Computed values

With rev-vdW-DF2, we obtain for strontium palladium zinc phosphide (Sr2Pd4ZnP3) (space group C222, no. 21) an electronic DOS in a window of about ±0.4 eV centered on the Fermi energy of 0.485 states/eV per atom.